First-principles data

With r2SCAN with HSE06's shift, we obtain for melt-quenched amorphous (HfO₂)₀.₄₀₇(Al₂O₃)₀.₁₉₈(ZrO₂)₀.₃₉₅ (remark: a learned potential made the glass) a calculated Tauc gap of 5.48 eV and a refractive index at 633 nm of 2.015.
With r2SCAN meta-GGA, we obtain for melt-quenched amorphous Al₀.₆₁Si₀.₃₉O₁.₃₈₅N₀.₂₀₇ (remark: a learned potential made the glass) a calculated gap with tail states of 3.79 eV.
Calculations on melt-quenched amorphous Al₀.₅Si₀.₅O₀.₈₀₃N₀.₆₃₁ with r2SCAN+rVV10 (remark: a learned potential made the glass) yield a density of 2.947 g/cm³, a Young's modulus of 173 GPa, a mean coordination of the cations of 4.16, a mean bond length of 1.772 Å and a formation energy of -2.18 eV/atom.
Calculations on melt-quenched amorphous (SiO₂)₀.₆₅(ZnO)₀.₃₅ with r2SCAN meta-GGA (remark: a learned potential made the glass) yield a static dielectric constant of 6.06.